Within HSE06 on r2SCAN geometries, a Zn atom (bonded to 4 O; 3.21 Å from the defect) at an O vacancy holding one H (charge -1; as H on metal; the missing O was bonded to 1 Ga and 2 Zn; nearest metals Ga at 1.7 Å, Zn at 1.9 Å, Zn at 2.1 Å, Ga at 3.2 Å and Ga at 3.6 Å) in non-crystalline InGaZnO4 (remark: such values missed their lab check; a learned potential made the glass; it may ionize in a larger cell; metals trap two of the electrons, and in HSE06 such forms are almost never as stable as charge +1) is found to have an electric quadrupole interaction constant C_Q(⁶⁷Zn) of -19.2 MHz.